compound & space group & case & functional & result \\
\hline
tetragonal Ba$_{2}$InO$_{3}$Cl & P4/nmm & (100)-oriented surface, film 8.4 angstroms in thickness & r2SCAN meta-GGA & mean nearest-neighbour distance 2.394 angstrom; z$_{max}$ − z$_{min}$ of the slab's atomic positions 6.949 angstrom; shortest interatomic distance 2.055 angstrom \\
hexagonal SrNi$_{3}$Ge$_{2}$ & P6$_{3}$/mmc & (10$\bar{1}$0)-oriented surface, film 10.4 angstroms in thickness & r2SCAN meta-GGA & mean nearest-neighbour distance 2.465 angstrom; z$_{max}$ − z$_{min}$ of the slab's atomic positions 9.223 angstrom; shortest interatomic distance 2.228 angstrom \\
tetragonal Ba$_{4}$PBiO & I4mm & (100)-oriented surface, film 12.8 angstroms in thickness & r2SCAN meta-GGA & mean nearest-neighbour distance 2.893 angstrom; z$_{max}$ − z$_{min}$ of the slab's atomic positions 10.83 angstrom; shortest interatomic distance 2.523 angstrom \\
rhombohedral SrNiCuSi & R3m & (11$\bar{2}$0)-oriented surface, film 10.1 angstroms in thickness & r2SCAN meta-GGA & mean nearest-neighbour distance 2.483 angstrom; z$_{max}$ − z$_{min}$ of the slab's atomic positions 8.941 angstrom; shortest interatomic distance 2.252 angstrom \\
cubic Te & Pm$\bar{3}$m & (001)-oriented surface, film 6.5 angstroms in thickness & r2SCAN meta-GGA & mean nearest-neighbour distance 3.187 angstrom; z$_{max}$ − z$_{min}$ of the slab's atomic positions 3.218 angstrom; shortest interatomic distance 3.187 angstrom \\
rhombohedral SrAgCu$_{2}$ & R3m & (11$\bar{2}$0)-oriented surface, film 4.3 angstroms in thickness & r2SCAN meta-GGA & mean nearest-neighbour distance 2.604 angstrom; z$_{max}$ − z$_{min}$ of the slab's atomic positions 2.477 angstrom; shortest interatomic distance 2.361 angstrom \\
tetragonal HfVGe & P4/nmm & (100)-oriented surface, film 7.3 angstroms in thickness & r2SCAN meta-GGA & mean nearest-neighbour distance 2.588 angstrom; z$_{max}$ − z$_{min}$ of the slab's atomic positions 5.777 angstrom; shortest interatomic distance 2.507 angstrom \\
ZrNiAuAl & P-3m1 & (10-10) surface, 3.7 Å film & r2SCAN meta-GGA & mean nearest-neighbour distance 2.486 angstrom; z$_{max}$ − z$_{min}$ of the slab's atomic positions 2.888 angstrom; shortest interatomic distance 2.353 angstrom \\
orthorhombic CaCuIn$_{2}$ & Cmcm & (010)-oriented surface, film 5.3 angstroms in thickness & DFT (PBEsol) & mean nearest-neighbour distance 2.842 angstrom; z$_{max}$ − z$_{min}$ of the slab's atomic positions 3.804 angstrom; shortest interatomic distance 2.718 angstrom \\
tetragonal SnAs & I4mm & (100)-oriented surface, film 7.9 angstroms in thickness & r2SCAN meta-GGA & mean nearest-neighbour distance 2.665 angstrom; z$_{max}$ − z$_{min}$ of the slab's atomic positions 5.772 angstrom; shortest interatomic distance 2.652 angstrom \\
RhNiCuGa & - & (110) film, about 8 Å thick, with Mn for the outermost Cu & DFT (PBEsol) & mean nearest-neighbour distance 2.488 angstrom; vertical distance between the top and bottom atoms 6.515 angstrom; distance from a substituted site to the nearest host atom in the film 2.544 angstrom \\
LaPdGaAl$_{2}$ & - & thin (100)-oriented layer, ~9 Å thick ({100} of the parent tetragonal lattice), outermost Al replaced by Si & DFT (PBEsol) & mean nearest-neighbour distance 2.608 angstrom; vertical distance between the top and bottom atoms 6.382 angstrom; distance from a substituted site to the nearest host atom in the film 2.448 angstrom \\